First-principles data

[r²SCAN on HSE06 geometries] diamond cubic elemental silicon [Fd-3m], Sn–Pt complex (Sn_Si–Pt_Si), charge +1, spin 1/2, about Cs symmetry, nucleus: Si with 4 Si at 2.34 to 2.36 Å, 6.14 Å from the atom with the most spin, mean of 2 alike (remark: the isotropic part lacks core polarization): isotropic ²⁹Si hyperfine parameter A_iso = -24.1 MHz, b(²⁹Si) (A∥ = a + 2b) = -5.08 MHz